DFT results

formula; symmetry; method; calculated smallest direct gap [eV]
SnZnLi2Te4; I-42m; optB88-vdW; 0.551